hcp Ag (P63/mmc); r²SCAN (remark: doubtful: it includes the strain energy of another functional's geometry); energy relative to the face-centred cubic (fcc) structure 1.01 meV per atom